Calculated properties

Calculations on AlTaO$_{4}$ (P$\bar{4}$m2) with SevenNet-l3i5+D3(BJ) (machine-learned potential) yield a ΔE$_{f}$ of -2.7 eV per atom.